compound	system	functional	remark	charge state stable throughout the band gap of Al0.25Ga0.75N [e]
an Al dangling bond (backed by three N) with added OH near the interface of Si3N4 on the polar faces of Al0.25Ga0.75N	0.7 Å into the Al0.25Ga0.75N from interface 1, the metal face, (0001), of Al0.25Ga0.75N against Si3N4	r2SCAN meta-GGA	one site in one model; shallow levels aren't counted; a lower structure may be missing; its depth differs with its charge	0.00